Computed values

- WB, (100)-oriented film, thickness ≈ 10 Å, Mo substituted for the outermost W: PBEsol+DMFT long-time d-shell moment in the paramagnet (maximum over sites) 0.166 μ_B, max. instantaneous d moment 1.769 μ_B, effective mass enhancement 1.076
- (10-11)-oriented hexagonal Y<sub>2</sub>O<sub>3</sub> surface (space group P-3m1), 11.1 Å thick film: DFT (PBEsol) valence band maximum below the vacuum level 1.87 eV
- (100)-oriented orthorhombic BiF<sub>3</sub> surface, 13.0 Å thick film: DFT (PBEsol) valence band maximum below the vacuum level 7.35 eV
- (001)-oriented Al<sub>2</sub>GaMg<sub>2</sub> surface (space group P2/m), 20.7 Å thick film: HSE06 hybrid DFT (remark: doubtful: it includes the strain energy of another functional's geometry) γ<sub>surf</sub> 0.91 J m⁻²
- Cu2ZnAlSe4 (space group I-42m), Sn substituting for Al, 1 in 4: HSE06 hybrid DFT ΔE<sub>sub</sub> 0.81 eV
- (110)-oriented RuTlCs<sub>2</sub>F<sub>6</sub> surface (space group Fm-3m), 13.0 Å thick film: r2SCAN meta-GGA γ<sub>surf</sub> 0.11 J m⁻²
- Al<sub>2</sub>Co<sub>3</sub>WTi<sub>2</sub>Ge (space group Pm): DFT-LDA (remark: doubtful: it includes the strain energy of another functional's geometry) enthalpy of mixing ΔH<sub>mix</sub> from the Amm2 end members Ti<sub>2</sub>WCo<sub>3</sub>Ge<sub>3</sub> and Ti<sub>2</sub>WCo<sub>3</sub>Al<sub>3</sub> -12.92 meV atom⁻¹
- Ta2Nb2CrN5 (space group I4mm), (110) surface, 8.6 Å film: DFT (PBEsol) (remark: not the ground state) net magnetic moment μ 0.22 μ_B/atom